Relaxed structures from a DFT study of these cases:
- C on O's site with added H near the interface of amorphous SiO2 on amorphous InGaZnO4
- C on O's site near the interface of amorphous SiO2 on amorphous InGaZnO4

They can include metastable forms and reference structures, such as a clean host or a free molecule. Learned potentials proposed many of the starting structures, and made any amorphous part.

A periodic cell (CGa20HIn20O149Si35Zn20, charge +4, net moment 1 μB), relaxed in r2SCAN:
246
Lattice="11 0 0 0 11 0 0 0 26.3236" pbc="T T T"
O 6.837 4.618 0.042
O 7.481 10.032 0.077
Si 9.153 10.126 0.057
O 4.598 10.365 0.137
O 6.664 1.966 0.439
Zn 8.836 2.198 0.449
Zn 0.415 5.889 0.366
O 9.642 0.55 0.529
O 4.593 3.816 0.545
O 1.447 7.609 0.466
Ga 6.176 0.228 0.672
O 2.118 2.515 0.696
O 1.913 10.423 0.765
In 5.32 5.875 0.868
O 9.519 6.122 0.957
O 6.458 7.63 1.216
O 9.778 9.076 1.181
Ga 0.651 8.988 1.579
Zn 3.068 3.867 1.874
In 8.437 7.527 1.909
O 9.113 3.339 2.005
O 1.183 4.855 1.994
In 1.902 1.077 2.186
O 6.091 10.837 2.473
Zn 4.782 9.339 2.567
Ga 10.74 3.804 2.704
O 4.407 5.419 2.708
O 3.064 8.309 2.701
Zn 7.905 2.471 3.134
O 0.212 7.787 3.071
O 0.768 10.35 3.069
O 6.059 2.864 3.221
O 0.426 2.179 3.281
Zn 1.379 6.307 3.262
O 3.472 10.923 3.289
O 3.143 2.564 3.413
Ga 5.678 4.559 3.792
Zn 4.015 6.995 3.84
O 8.23 8.516 3.765
Ga 2.321 9.572 3.815
Zn 7.48 10.307 3.768
O 7.103 5.765 3.918
In 4.943 1.251 3.969
O 8.591 0.966 4.181
O 10.308 4.907 4.152
O 5.296 8.336 4.373
In 10.664 0.606 4.455
In 10.082 8.212 4.774
O 2.497 6.343 4.888
Zn 6.954 7.46 5.055
Ga 2.469 2.382 5.159
In 8.487 4.905 5.237
O 6.236 10.972 5.207
O 4.912 4.763 5.464
O 2.156 9.27 5.57
O 1.345 1.022 5.675
O 7.263 3.265 5.673
Zn 0.443 5.031 5.7
O 10.057 10.048 5.756
O 4.165 1.924 5.896
Zn 5.124 9.43 5.968
O 1.902 3.892 6.069
O 8.788 6.832 6.089
O 0.297 7.039 6.134
In 7.649 1.226 6.155
Ga 3.286 5.128 6.278
Ga 2.003 7.715 6.479
Ga 5.661 3.629 6.797
O 9.867 4.203 6.818
H 10.748 2.33 6.962
O 6.357 8.084 6.993
C 9.838 2.912 7.124
In 1.944 10.711 7.246
O 4.088 10.255 7.31
O 3.149 6.608 7.393
Ga 4.504 1.002 7.64
O 6.137 1.921 7.626
Ga 10.05 7.078 7.562
Zn 9.893 10.346 7.689
O 4.015 4.083 7.797
O 6.664 4.974 7.766
O 7.863 10.903 7.89
Ga 7.494 8.999 8.103
O 9.124 2.625 8.233
Zn 5.58 6.587 8.233
O 1.584 8.765 8.175
O 9.289 8.557 8.298
O 2.842 1.4 8.433
O 0.306 0.244 8.558
Ga 2.68 3.226 8.708
O 0.292 6.307 8.689
Ga 7.85 4.012 8.78
O 0.867 3.431 9.079
Ga 6.906 1.003 9.318
In 2.339 7.114 9.392
Zn 10.782 1.815 9.537
O 4.51 7.529 9.522
O 5.125 0.479 9.6
Ga 10.828 4.862 9.661
O 8.957 5.062 9.789
O 6.942 8.916 9.835
O 6.974 2.866 9.913
Zn 0.933 9.637 10.006
In 4.898 9.454 10.117
O 3.484 3.102 10.45
Zn 5.322 3.721 10.692
O 6.162 5.571 10.722
O 3.164 5.735 10.706
O 7.757 0.429 10.84
O 2.931 10.05 10.816
In 3.167 1.082 10.894
O 10.396 10.292 10.956
O 1.364 8.023 11.12
O 9.873 2.293 11.248
In 8.498 9.434 11.185
Ga 7.943 5.723 11.312
O 0.411 4.984 11.386
Ga 4.697 6.546 11.389
Zn 2.272 4.264 11.553
O 8.853 7.245 11.744
O 1.33 1.596 11.847
In 7.85 2.247 11.882
Ga 10.709 0.757 12.08
O 4.821 8.362 12.075
O 5.76 2.483 12.261
O 7.921 4.331 12.543
In 0.294 6.861 12.487
Zn 10.284 3.881 12.565
In 2.719 8.927 12.797
O 3.598 1.138 12.995
O 4.619 5.524 13.1
O 7.641 9.383 13.108
O 2.298 6.843 13.425
O 5.922 0.084 13.501
Si 5.11 1.486 13.467
O 2.399 4.162 13.486
O 9.874 10.958 13.527
Ga 5.792 9.067 13.603
O 10.219 5.517 13.682
Zn 8.551 7.741 13.717
O 10.445 8.323 13.74
O 1.333 10.175 13.739
O 10.792 2.57 13.923
Si 3.172 5.552 13.948
O 8.196 1.994 14.048
In 1.935 2.092 13.968
In 6.171 4.118 13.97
Zn 7.822 0.055 14.177
Si 10.84 9.813 14.235
O 6.567 7.539 14.427
O 4.098 9.188 14.507
O 5.183 2.469 14.714
Si 9.507 2.473 14.939
Si 9.795 5.418 15.241
O 9.168 3.953 15.503
O 3.465 5.619 15.522
O 8.657 6.588 15.478
O 6.457 5.14 15.64
Si 6.993 6.623 15.711
O 10.381 9.921 15.795
O 2.068 2.011 15.941
O 0.093 5.681 16.123
Si 4.069 9.687 16.087
O 9.838 1.482 16.154
O 5.417 10.588 16.199
O 7.904 10.823 16.367
O 2.75 10.52 16.455
Si 9.535 10.98 16.68
Si 2.433 0.992 17.119
O 4.385 3.712 17.064
Si 3.587 5.094 17.063
O 6.642 7.34 17.097
O 4.255 8.469 17.109
Si 6.5 0.186 17.229
O 6.283 1.773 17.414
O 2.085 4.939 17.659
Si 0.587 5.546 17.652
Si 5.249 7.486 17.927
O 3.75 1.395 17.992
Si 4.926 2.509 17.972
O 4.436 6.101 18.007
O 1.201 0.895 18.157
O 9.837 10.795 18.231
O 0.575 7.049 18.25
O 10.541 4.616 18.463
O 6.482 10.474 18.67
Si 10.875 0.762 19.053
O 10.044 2.136 19.233
O 5.291 3.084 19.446
O 5.721 8.072 19.366
O 2.577 8.173 19.584
Si 10.283 3.645 19.731
Si 1.127 7.456 19.703
Si 5.856 9.614 19.896
O 4.334 10.004 20.307
O 3.061 4.07 20.417
O 0.238 0.128 20.48
O 0.133 8.485 20.457
O 9.039 4.191 20.646
O 1.296 6.105 20.569
O 0.59 3.588 20.664
Si 4.635 3.886 20.674
O 5.215 5.391 20.883
Si 3.296 8.892 20.852
Si 1.714 4.64 21.073
O 6.714 9.83 21.242
Si 0.572 9.796 21.317
O 3.988 7.713 21.747
O 2.145 9.657 21.695
O 4.857 3.066 22.053
Si 4.946 6.455 22.068
Si 8.742 4.027 22.224
O 6.405 7.02 22.444
O 7.458 3.098 22.48
O 1.852 4.755 22.681
O 10.772 9.861 22.706
Si 6.684 10.424 22.765
O 6.017 0.893 22.862
O 10.09 3.462 22.924
O 8.843 8.075 22.875
Si 6.043 2.489 22.972
O 8.464 5.446 23.046
Si 7.782 6.927 23.224
O 8.255 10.638 23.152
O 4.299 5.635 23.351
Si 9.384 9.521 23.399
O 5.942 9.451 23.809
Si 2.859 5.08 23.877
O 5.758 2.95 24.517
Si 10.485 3.48 24.484
O 0.637 2.4 24.819
O 2.906 3.707 24.769
O 2.262 6.322 24.782
O 7.49 6.978 24.851
O 2.765 9.117 25.024
O 9.666 9.481 24.999
O 2.866 0.927 25.104
O 10.794 4.98 25.088
O 9.034 3.221 25.219
Si 2.159 2.393 25.387
In 8.643 5.314 25.584
In 6.075 8.496 25.559
Si 2.678 7.616 25.661
Si 3.029 10.493 25.866
Si 5.912 3.279 26.077
O 4.234 7.33 26.134

A periodic cell (CGa20HIn20O149Si35Zn20, charge +4, net moment 1 μB), relaxed in r2SCAN:
246
Lattice="11 0 0 0 11 0 0 0 26.3236" pbc="T T T"
O 7.411 10.017 0.038
O 6.802 4.622 0.085
Si 9.078 10.109 0.077
O 4.567 10.35 0.056
O 6.608 1.959 0.432
Zn 8.8 2.202 0.436
Zn 0.349 5.87 0.381
O 4.548 3.815 0.523
O 1.413 7.588 0.459
O 9.556 0.533 0.555
Ga 6.122 0.218 0.669
O 2.102 2.473 0.67
O 1.862 10.383 0.714
In 5.262 5.878 0.872
O 9.445 6.139 0.926
O 9.689 9.07 1.216
O 6.309 7.717 1.314
Ga 0.562 8.978 1.557
Zn 3.054 3.813 1.867
O 9.162 3.327 1.984
O 1.226 4.861 1.968
In 8.354 7.484 1.952
In 1.933 1.009 2.149
Zn 5.027 9.045 2.512
O 6.119 10.771 2.454
Ga 10.809 3.763 2.681
O 4.44 5.36 2.732
O 3.099 8.092 2.725
Zn 1.691 6.502 2.972
O 0.199 7.708 2.993
O 0.821 10.255 3.079
O 3.522 10.828 3.121
O 0.46 2.107 3.233
Zn 8.007 2.442 3.157
O 6.149 2.785 3.305
O 3.168 2.495 3.39
Ga 2.436 9.492 3.738
Ga 5.756 4.506 3.763
O 8.246 8.52 3.778
Zn 7.522 10.317 3.758
In 4.94 1.155 3.91
O 7.15 5.76 3.883
Zn 4.137 6.885 3.971
O 10.35 4.756 4.179
O 8.633 0.954 4.26
In 10.712 0.544 4.438
O 5.346 8.283 4.407
In 10.143 8.207 4.716
O 2.515 6.257 4.877
Ga 2.48 2.334 5.143
Zn 7.035 7.477 5.105
In 8.565 4.929 5.202
O 6.223 10.908 5.189
O 4.992 4.688 5.45
Zn 0.695 5.196 5.433
O 2.485 9.259 5.531
O 1.332 1.004 5.705
O 4.128 1.756 5.848
O 7.455 3.273 5.799
O 10.156 10.006 5.77
O 8.864 6.844 6.047
Zn 5.089 9.42 5.998
O 1.945 3.86 6.052
O 0.395 7.099 6.103
In 7.578 1.162 6.171
Ga 3.359 5.059 6.275
Ga 2.128 7.721 6.451
Ga 5.797 3.682 6.834
H 10.793 2.533 6.92
O 10.072 4.442 6.95
O 6.389 8.112 6.997
In 1.992 10.682 7.239
C 10.053 3.241 7.312
O 3.326 6.6 7.343
Ga 10.14 7.115 7.519
O 4.18 10.228 7.483
Ga 4.503 1.034 7.619
O 6.133 1.947 7.623
Zn 9.927 10.349 7.693
O 4.074 4.044 7.782
O 6.681 5.067 7.792
O 7.89 10.94 7.942
O 9.153 2.792 8.1
Zn 5.443 6.66 8.098
O 1.654 8.725 8.081
Ga 7.53 9.004 8.128
O 9.317 8.551 8.287
O 2.846 1.427 8.427
O 0.37 0.164 8.6
Ga 2.694 3.261 8.688
O 0.334 6.346 8.708
Ga 7.852 4.134 8.833
O 0.863 3.47 9.023
Ga 6.924 1.041 9.376
In 2.33 7.174 9.391
O 4.508 7.574 9.519
O 5.128 0.58 9.665
Zn 0.132 1.745 9.734
Ga 10.865 4.908 9.689
O 7.011 2.917 9.913
O 8.997 5.067 9.898
O 6.94 8.988 9.85
In 4.882 9.516 10.006
Zn 0.908 9.736 10.08
O 3.497 3.155 10.44
Zn 5.34 3.767 10.659
O 6.169 5.606 10.737
O 3.183 5.807 10.697
In 3.204 1.089 10.799
O 2.95 10.04 10.787
O 7.72 0.509 10.937
O 10.328 10.304 11.031
O 1.32 8.069 11.106
In 8.443 9.503 11.24
O 1.231 1.417 11.342
Ga 4.721 6.631 11.336
O 9.888 2.351 11.379
O 0.511 5.019 11.383
Ga 7.93 5.748 11.398
Zn 2.369 4.33 11.56
O 8.842 7.277 11.8
In 7.871 2.356 11.943
O 4.815 8.409 12.074
Ga 10.72 0.757 12.184
O 5.729 2.54 12.29
In 0.228 6.91 12.459
Zn 10.567 3.803 12.594
O 7.754 4.403 12.645
In 2.711 8.967 12.756
O 3.453 1.203 12.938
O 4.555 5.623 13.104
O 7.569 9.428 13.172
Si 4.991 1.535 13.417
O 2.355 4.267 13.515
O 2.239 6.931 13.455
O 5.844 0.18 13.554
O 10.268 5.444 13.639
Ga 5.755 9.051 13.623
O 9.852 10.921 13.599
O 1.301 10.143 13.73
Zn 8.507 7.777 13.755
O 10.406 8.287 13.81
O 0.015 2.426 13.938
In 6.002 4.201 13.937
Si 3.132 5.673 13.971
O 8.312 1.997 14.065
Zn 7.775 0.112 14.193
In 2.271 2.333 14.332
Si 10.83 9.777 14.283
O 6.549 7.49 14.43
O 4.087 9.22 14.526
O 4.781 2.586 14.624
Si 9.665 2.403 14.931
Si 9.841 5.386 15.202
O 8.643 6.495 15.435
O 9.357 3.883 15.503
O 3.458 5.648 15.541
O 6.428 5.079 15.665
Si 6.989 6.558 15.706
O 10.4 9.867 15.857
O 0.109 5.753 16.1
Si 4.086 9.716 16.105
O 9.937 1.433 16.174
O 1.958 2.07 16.244
O 5.439 10.607 16.21
O 7.923 10.862 16.388
O 2.786 10.577 16.496
Si 9.561 10.956 16.71
O 4.323 3.716 17.102
Si 3.573 5.13 17.093
O 6.662 7.304 17.087
O 4.284 8.486 17.11
Si 6.516 0.226 17.235
Si 2.442 0.969 17.306
O 6.27 1.817 17.375
Si 0.562 5.599 17.642
O 2.067 5.006 17.673
Si 5.279 7.499 17.925
Si 4.935 2.537 18.006
O 4.448 6.123 18.022
O 3.793 1.39 18.111
O 0.535 7.093 18.26
O 9.831 10.787 18.27
O 1.258 0.763 18.376
O 10.518 4.645 18.433
O 6.487 10.535 18.684
Si 10.838 0.742 19.138
O 10.048 2.153 19.213
O 5.758 8.106 19.35
O 5.346 3.134 19.454
O 2.56 8.22 19.571
Si 10.269 3.67 19.703
Si 1.122 7.481 19.705
Si 5.87 9.646 19.895
O 4.344 10.021 20.304
O 3.059 4.038 20.385
O 1.335 6.116 20.537
O 0.13 8.486 20.492
O 0.074 0.132 20.603
O 0.58 3.609 20.628
O 9.034 4.222 20.63
Si 4.633 3.902 20.676
Si 3.28 8.932 20.844
O 5.167 5.421 20.88
Si 1.721 4.641 21.038
O 6.736 9.868 21.23
Si 0.54 9.794 21.369
O 3.95 7.742 21.743
O 2.134 9.722 21.671
O 4.85 3.077 22.051
Si 4.901 6.48 22.07
Si 8.726 4.052 22.207
O 7.449 3.112 22.441
O 6.366 7.036 22.433
O 1.846 4.745 22.646
O 10.796 9.78 22.789
Si 6.699 10.443 22.759
O 6.034 0.912 22.875
O 10.073 3.49 22.909
O 8.802 8.066 22.913
Si 6.044 2.509 22.967
O 8.413 5.454 23.059
Si 7.722 6.935 23.246
O 8.271 10.638 23.159
O 4.264 5.649 23.35
Si 9.372 9.499 23.44
O 5.936 9.451 23.765
Si 2.83 5.063 23.861
O 5.768 2.997 24.505
Si 10.443 3.478 24.477
O 2.874 3.681 24.737
O 0.591 2.395 24.811
O 2.211 6.293 24.765
O 7.394 6.974 24.869
O 2.722 9.085 24.98
O 9.631 9.456 25.04
O 2.809 0.899 25.056
O 10.744 4.972 25.094
O 8.981 3.208 25.19
Si 2.121 2.37 25.362
In 5.981 8.526 25.535
In 8.589 5.304 25.566
Si 2.626 7.592 25.634
Si 2.982 10.466 25.819
Si 5.881 3.284 26.078
O 4.188 7.31 26.102

A periodic cell (CGa20HIn20O149Si35Zn20, charge +3), relaxed in r2SCAN:
246
Lattice="11 0 0 0 11 0 0 0 26.3236" pbc="T T T"
O 6.804 4.589 0.035
O 7.454 9.978 0.105
Si 9.128 10.119 0.117
O 6.614 1.929 0.458
O 4.555 3.789 0.531
Zn 0.348 5.779 0.53
O 1.414 7.532 0.498
O 9.544 0.541 0.649
Zn 8.753 2.215 0.648
Ga 6.148 0.19 0.713
O 2.153 2.515 0.689
In 5.264 5.832 0.845
O 1.989 10.432 0.764
O 9.421 6.088 0.925
O 9.746 9.012 1.189
O 6.317 7.658 1.302
Ga 0.564 8.748 1.693
Zn 3.017 3.861 1.934
In 8.362 7.475 1.888
In 1.942 1.023 2.138
O 1.035 4.711 2.107
O 9.01 3.347 2.209
Zn 5.148 8.902 2.539
O 6.002 10.703 2.479
O 3.262 8.282 2.632
O 4.399 5.335 2.694
Ga 10.702 3.572 2.827
O 0.032 7.457 3.048
O 0.356 1.9 3.148
O 0.8 10.034 3.095
O 5.986 2.75 3.243
O 3.367 0.038 3.358
Zn 7.865 2.506 3.471
O 3.06 2.634 3.471
Zn 0.925 5.878 3.712
O 8.128 8.507 3.658
Ga 2.5 9.508 3.74
Zn 7.488 10.308 3.715
Ga 5.662 4.466 3.789
Zn 3.92 6.874 3.799
O 7.109 5.633 3.886
In 4.966 1.124 4.038
O 8.619 0.846 4.114
In 10.658 0.405 4.4
O 10.51 4.489 4.516
O 5.26 8.155 4.486
In 9.975 8.179 4.696
O 2.488 6.129 4.877
Zn 6.929 7.367 5.047
Ga 2.476 2.28 5.172
O 6.278 10.863 5.237
In 8.538 4.913 5.303
O 4.883 4.594 5.474
O 2.412 9.128 5.532
O 1.313 0.923 5.614
O 7.416 3.184 5.598
O 10.034 9.939 5.727
O 4.061 1.647 5.927
O 8.68 6.925 5.861
O 0.21 7.147 6.093
Ga 1.975 7.479 6.146
Zn 5.217 9.322 6.093
In 7.797 0.993 6.231
O 1.96 3.698 6.312
Zn 0.144 4.119 6.449
Ga 3.304 5.039 6.376
H 10.248 2.396 6.698
Ga 5.81 3.639 6.814
O 6.358 7.995 7.142
In 2.151 10.682 7.063
C 9.627 1.66 7.294
O 9.601 4.885 7.302
O 2.98 6.604 7.383
Ga 9.972 6.8 7.463
O 4.208 10.178 7.497
O 6.142 1.942 7.564
Ga 4.554 0.986 7.725
O 6.765 4.983 7.727
Zn 10.364 9.835 7.664
O 10.5 0.783 7.939
O 4.082 4.065 7.862
O 7.538 10.781 8.031
Ga 7.522 8.949 8.199
O 9.27 8.341 8.257
O 1.226 9.301 8.303
O 2.782 1.332 8.43
O 8.985 2.367 8.369
Zn 5.748 6.573 8.454
Ga 2.62 3.177 8.604
Ga 8.136 4.062 8.591
O 0.379 6.425 8.749
O 0.792 3.44 8.977
Ga 6.986 1.132 9.286
In 2.302 7.167 9.358
O 4.429 7.646 9.481
Zn 10.574 1.865 9.605
O 5.145 0.631 9.671
Ga 10.883 4.936 9.65
O 7.019 3.034 9.835
O 9.024 5.016 9.915
O 6.973 8.857 9.968
In 4.935 9.558 10.011
Zn 1.094 9.772 10.218
O 3.476 3.162 10.364
Zn 5.336 3.812 10.444
O 6.167 5.768 10.556
O 3.199 5.819 10.695
O 10.488 10.674 10.735
O 7.794 0.59 10.867
In 3.26 1.179 10.94
O 2.993 10.149 10.882
O 1.416 8.092 11.147
In 8.554 9.632 11.145
Ga 7.95 5.831 11.254
Ga 4.7 6.669 11.349
O 9.897 2.45 11.366
O 0.527 5.049 11.365
Zn 2.373 4.316 11.527
O 8.954 7.311 11.72
In 7.831 2.475 11.827
O 1.409 1.744 11.904
Ga 10.778 0.939 12.146
O 4.839 8.452 12.062
O 5.721 2.538 12.184
In 0.277 6.914 12.441
Zn 10.531 3.912 12.586
O 7.741 4.52 12.553
In 2.775 8.969 12.815
O 3.639 1.171 13.05
O 4.609 5.658 13.084
O 7.681 9.456 13.053
Si 5.165 1.568 13.439
O 9.906 10.947 13.426
O 5.961 0.155 13.51
O 2.435 4.229 13.479
O 2.271 6.916 13.453
Ga 5.825 9.153 13.563
O 10.261 5.523 13.664
Zn 8.563 7.803 13.654
O 1.363 10.216 13.727
O 10.474 8.351 13.75
In 6.103 4.268 13.926
Si 3.17 5.64 13.939
O 8.261 2.052 13.988
In 2.032 2.17 14.019
O 10.862 2.569 13.97
Zn 7.87 0.139 14.081
Si 10.871 9.847 14.209
O 6.609 7.635 14.408
O 4.132 9.242 14.51
O 5.238 2.563 14.68
Si 9.525 2.522 14.929
Si 9.806 5.459 15.217
O 8.679 6.637 15.439
O 9.177 3.998 15.487
O 3.479 5.661 15.513
O 6.443 5.236 15.631
Si 7.017 6.701 15.685
O 10.395 9.998 15.76
O 2.083 2.071 15.995
O 0.087 5.701 16.135
Si 4.085 9.742 16.084
O 9.824 1.539 16.16
O 5.417 10.657 16.197
O 7.913 10.86 16.36
O 2.762 10.569 16.466
Si 9.537 0.03 16.664
O 4.396 3.747 17.066
Si 3.604 5.135 17.052
O 6.671 7.421 17.075
O 4.27 8.523 17.107
Si 6.517 0.233 17.216
Si 2.452 1.033 17.154
O 6.307 1.82 17.409
O 2.101 4.979 17.65
Si 0.594 5.566 17.659
Si 5.273 7.533 17.905
O 3.777 1.431 18.017
Si 4.951 2.55 17.973
O 4.464 6.146 17.982
O 1.225 0.932 18.203
O 9.858 10.829 18.211
O 0.585 7.073 18.252
O 10.563 4.635 18.497
O 6.485 10.513 18.655
Si 10.878 0.783 19.068
O 10.04 2.156 19.262
O 5.328 3.122 19.445
O 5.739 8.101 19.351
O 2.598 8.189 19.591
Si 1.153 7.462 19.703
Si 10.287 3.665 19.767
Si 5.877 9.642 19.88
O 4.358 10.024 20.316
O 3.062 4.028 20.393
O 0.212 0.119 20.489
O 1.334 6.093 20.535
O 0.155 8.474 20.474
O 0.592 3.584 20.698
Si 4.637 3.892 20.674
O 9.066 4.223 20.711
O 5.172 5.412 20.881
Si 3.315 8.914 20.859
Si 1.735 4.632 21.064
O 6.763 9.85 21.204
Si 0.576 9.795 21.33
O 2.157 9.685 21.687
O 4.003 7.74 21.762
O 4.865 3.073 22.05
Si 4.943 6.466 22.082
Si 8.752 4.043 22.288
O 6.425 6.991 22.428
O 7.451 3.131 22.507
O 1.877 4.771 22.661
O 10.788 9.834 22.724
Si 6.72 10.43 22.733
O 6.037 0.893 22.822
Si 6.042 2.486 22.977
O 10.068 3.452 23.015
O 8.837 8.082 22.965
O 8.464 5.458 23.142
O 8.287 10.662 23.124
Si 7.753 6.95 23.293
O 4.302 5.649 23.367
Si 9.397 9.543 23.439
O 5.997 9.418 23.742
Si 2.854 5.087 23.881
O 5.743 2.913 24.522
Si 10.478 3.422 24.58
O 2.901 3.702 24.745
O 0.651 2.349 24.838
O 2.229 6.321 24.761
O 7.403 6.987 24.905
O 2.722 9.091 25.029
O 9.678 9.564 25.032
O 2.896 0.924 25.072
O 10.799 4.919 25.175
O 9.044 3.144 25.338
Si 2.183 2.379 25.386
In 5.974 8.54 25.547
In 8.61 5.262 25.555
Si 2.627 7.594 25.675
Si 3.042 10.483 25.842
Si 5.879 3.24 26.088
O 4.198 7.298 26.11
O 4.654 10.328 26.304

A periodic cell (CGa20HIn20O149Si35Zn20, charge +1), relaxed in r2SCAN:
246
Lattice="11 0 0 0 11 0 0 0 26.3236" pbc="T T T"
Si 9.267 10.156 0.119
O 7.571 10.039 0.183
O 4.646 10.333 0.155
O 6.672 1.958 0.398
O 9.7 0.611 0.545
O 1.496 7.513 0.509
Zn 8.783 2.221 0.624
O 4.593 3.824 0.558
Zn 0.426 5.814 0.578
Ga 6.211 0.228 0.699
O 2.11 2.587 0.739
O 1.966 10.476 0.835
In 5.363 5.858 0.917
O 9.524 6.071 1.009
O 6.622 7.519 1.151
O 9.954 9.082 1.159
In 8.605 7.599 1.939
Ga 0.82 8.772 1.856
Zn 2.96 3.954 1.993
In 1.794 1.09 2.19
O 8.98 3.352 2.173
O 1.027 4.823 2.228
O 5.967 10.931 2.479
Zn 4.557 9.487 2.624
O 4.265 5.484 2.674
O 2.628 8.503 2.777
Ga 10.618 3.74 2.871
O 5.894 2.953 3.114
O 10.862 7.578 3.113
O 0.613 10.281 3.235
O 0.327 2.092 3.293
O 3.389 10.995 3.32
O 3.024 2.581 3.447
Zn 7.764 2.697 3.465
O 8.114 8.707 3.636
Zn 3.637 7.065 3.701
Ga 5.556 4.63 3.79
Zn 7.36 10.44 3.752
O 6.995 5.788 3.894
Zn 0.737 6.022 3.941
In 4.874 1.345 3.957
Ga 2.196 9.815 4.078
O 5.062 8.351 4.21
O 8.473 1.028 4.277
O 10.299 4.644 4.508
In 10.549 0.693 4.606
Zn 6.801 7.579 4.835
In 9.91 8.403 4.802
O 2.362 6.339 4.95
Ga 2.412 2.315 5.203
O 6.08 10.983 5.205
O 4.72 4.691 5.416
In 8.374 5.105 5.396
O 7.184 3.327 5.46
O 1.465 0.766 5.583
O 2.59 9.213 5.715
O 8.567 7.14 5.836
O 4.075 1.838 5.91
Zn 4.919 9.426 5.93
O 9.989 10.15 5.875
O 1.737 3.789 6.065
O 0.187 7.324 6.123
In 7.517 1.236 6.2
Ga 3.08 5.073 6.236
Zn 10.801 3.659 6.341
Ga 1.942 7.672 6.526
Ga 5.611 3.696 6.757
O 6.172 8.114 6.881
H 9.964 1.207 6.956
O 9.436 5.046 7.294
In 2.011 10.649 7.347
C 9.924 2.223 7.378
O 3.175 6.553 7.384
Ga 9.979 6.872 7.479
O 6.031 2.004 7.58
O 4.203 10.232 7.576
Ga 4.476 1.048 7.69
O 8.528 2.474 7.695
O 3.968 4.089 7.746
O 6.591 5.047 7.659
Zn 9.901 10.206 7.838
O 7.78 10.832 7.848
Zn 5.329 6.606 7.995
Ga 7.421 8.926 7.967
O 1.71 8.715 8.204
O 9.186 8.398 8.252
O 2.812 1.425 8.471
Ga 8.035 4.147 8.488
O 0.42 0.033 8.684
Ga 2.755 3.261 8.777
O 0.358 6.405 8.753
Zn 10.87 1.917 9.124
Ga 6.979 1.124 9.231
O 1.016 3.561 9.199
In 2.342 7.061 9.41
O 4.499 7.528 9.501
O 5.179 0.625 9.653
Ga 10.868 4.939 9.673
O 6.869 8.924 9.722
O 7.065 3 9.79
In 4.832 9.533 9.804
O 9.015 4.912 9.891
Zn 1.004 9.611 10.039
O 3.584 3.123 10.486
Zn 5.429 3.753 10.601
O 7.852 0.496 10.738
O 3.23 5.745 10.739
O 6.206 5.598 10.758
O 2.986 10.082 10.78
In 3.262 1.103 10.92
In 8.454 9.412 10.997
O 10.39 10.163 10.97
O 9.986 2.325 11.148
O 1.454 8.039 11.172
Ga 7.991 5.714 11.267
Ga 4.764 6.616 11.335
O 0.473 5.043 11.414
Zn 2.322 4.28 11.546
In 7.949 2.366 11.714
O 8.881 7.252 11.69
Ga 10.723 0.743 11.879
O 1.397 1.518 11.894
O 4.859 8.399 12.05
O 5.866 2.502 12.225
Zn 10.375 3.883 12.529
In 0.343 6.889 12.505
O 7.981 4.371 12.559
In 2.807 8.913 12.75
O 3.7 1.187 13.013
O 7.683 9.421 12.954
O 4.676 5.577 13.116
O 10.016 0.033 13.474
O 5.999 0.116 13.533
Si 5.222 1.538 13.452
O 2.477 4.154 13.484
O 2.334 6.846 13.46
Ga 5.847 9.127 13.526
Zn 8.588 7.793 13.626
O 10.255 5.538 13.688
O 10.465 8.357 13.727
O 1.444 10.118 13.774
Zn 7.965 0.107 13.901
In 1.963 2.068 13.93
In 6.24 4.184 13.895
Si 3.228 5.556 13.936
O 8.291 2.019 13.956
O 10.873 2.678 13.97
Si 10.917 9.845 14.186
O 6.689 7.665 14.438
O 4.175 9.208 14.498
O 5.316 2.525 14.696
Si 9.547 2.505 14.903
Si 9.816 5.421 15.232
O 9.149 3.97 15.493
O 3.49 5.621 15.525
O 8.721 6.616 15.503
O 6.469 5.229 15.579
Si 7.063 6.684 15.687
O 10.431 9.967 15.746
O 2.157 1.998 15.911
O 9.853 1.515 16.137
O 0.115 5.622 16.144
Si 4.128 9.689 16.068
O 5.452 10.606 16.235
O 7.954 10.811 16.414
O 2.806 10.506 16.476
Si 9.574 0.002 16.641
Si 3.638 5.097 17.049
Si 2.506 0.994 17.097
O 4.447 3.72 17.06
O 6.7 7.361 17.099
O 4.298 8.463 17.093
Si 6.563 0.189 17.233
O 6.354 1.78 17.425
O 2.141 4.931 17.672
Si 0.632 5.507 17.658
Si 5.298 7.489 17.907
O 3.814 1.405 17.986
Si 4.992 2.514 17.957
O 4.488 6.102 18.002
O 1.282 0.931 18.154
O 9.933 10.789 18.188
O 0.601 7.015 18.258
O 10.614 4.577 18.511
O 6.513 10.498 18.697
Si 10.954 0.739 19.029
O 10.11 2.099 19.263
O 5.351 3.093 19.435
O 5.755 8.075 19.355
O 2.609 8.128 19.594
Si 1.155 7.419 19.708
Si 10.353 3.6 19.772
Si 5.88 9.614 19.895
O 4.348 9.984 20.299
O 0.325 0.081 20.445
O 3.122 4.078 20.411
O 0.167 8.449 20.47
O 1.314 6.069 20.573
O 0.659 3.542 20.711
Si 4.695 3.882 20.667
O 9.107 4.125 20.691
O 5.289 5.38 20.886
Si 3.337 8.852 20.854
Si 1.774 4.62 21.09
Si 0.619 9.765 21.319
O 6.712 9.808 21.26
O 4.051 7.686 21.744
O 2.187 9.603 21.707
O 4.91 3.041 22.03
Si 5.021 6.437 22.081
Si 8.799 4.006 22.274
O 6.474 7.018 22.444
O 7.495 3.101 22.534
O 1.93 4.759 22.684
O 10.819 9.871 22.701
Si 6.734 10.415 22.781
O 6.051 0.879 22.866
O 8.898 8.1 22.876
Si 6.07 2.477 22.993
O 10.122 3.447 23.015
O 8.541 5.461 23.009
O 8.315 10.667 23.084
Si 7.857 6.93 23.229
O 4.377 5.604 23.35
Si 9.427 9.55 23.408
Si 2.92 5.096 23.896
O 6.064 9.44 23.866
O 5.727 2.933 24.515
Si 10.529 3.467 24.585
O 2.346 6.377 24.729
O 0.697 2.381 24.838
O 2.939 3.729 24.787
O 7.577 6.966 24.841
O 9.682 9.554 24.999
O 2.761 9.133 25.104
O 2.937 0.961 25.177
O 10.869 4.959 25.181
O 9.094 3.203 25.338
Si 2.205 2.421 25.443
In 8.677 5.304 25.649
In 6.179 8.482 25.635
Si 2.709 7.611 25.712
Si 3.059 10.511 25.94
Si 5.896 3.275 26.082
O 4.268 7.346 26.197
O 6.837 4.606 26.311
